DFT results

formula, space group, case, method, remark, maximum zone-center phonon frequency (no LO-TO splitting) [1/cm]
GaAlP2, R3m, -, PBE, without LO-TO splitting, 426
ZrSSe, -, sheet, PBE, without LO-TO splitting, 311